Formula, Symmetry, Functional, DOS within ~0.2 eV of E_F [states/eV per atom]
AgCu2Sn4, C2/m, HISS, 0.313